## an extra In atom in amorphous HfO2, charge +3, mean over cells
r²SCAN+rVV10 on r²SCAN geometries results
remark: not checked against measurements; a learned potential made the glass; a lower path may be missing
activation barrier for moving 10 Å from the ground-state site: 3.77 eV

## [Pd(C₂H₈N₂)₂]²⁺ in aqueous solution, square planar, singlet, ligand bound by 4 amine N; ligand, in any protonation state: ethylenediamine
ωB97M-V/SMD//B3LYP-D4 with 12 explicit outer waters results
total IAO charge of the explicit outer hydration shell: 0.25 e